Cs2WO4 [Pnma] by hybrid DFT (HSE06) -> calculated electronic band gap 6.18 eV